Calculated properties

Crystal  Symmetry  Theory  Remark  Result
Mg2Ge2P3As  C2  r²SCAN  -  hole conductivity effective mass (directional harmonic mean) 0.284 mₑ; highest zone-center phonon frequency of the computed cell 382.9 1/cm
F2InO6ScSe2  Pm, No. 6  r²SCAN+D3(BJ)-ATM  -  hole conductivity effective mass (directional harmonic mean) 1.848 mₑ
CaMg2NSb  P4/mmm, No. 123  MS2  doubtful: the gap is so narrow that the bands may be inverted  hole conductivity effective mass (directional harmonic mean) 0.087 mₑ
Ba2CaB2Te2Se4  P-1  HLE16  -  hole conductivity effective mass (directional harmonic mean) 0.756 mₑ
BaF8PbSn2  Imm2, No. 44  HSE06  -  hole conductivity effective mass (directional harmonic mean) 2.079 mₑ; highest zone-center phonon frequency of the computed cell 371.9 1/cm; ΔE_mix vs. Amm2 BaSnF4 and Amm2 PbSnF4 2.960 meV per atom
Al4As4SZn  R3m, No. 160  PBEsol  -  hole conductivity effective mass (directional harmonic mean) 0.291 mₑ
Br2I4InNa2Sc  P-1, No. 2  AM05  -  hole conductivity effective mass (directional harmonic mean) 1.313 mₑ
CdLi2S4Sn  I-42m, No. 121  r²SCAN  -  hole conductivity effective mass (directional harmonic mean) 0.655 mₑ